Calculated properties

formula & symmetry & theory & ¹²¹Sb isomer shift [mm/s] \\
\hline
O′3-type Na$_{3}$Co$_{2}$SbO$_{6}$ & - & r²SCAN+rVV10, calibrated & 7.14 \\
AuSb2 & Pa-3 & r²SCAN, calibrated & -2.21 \\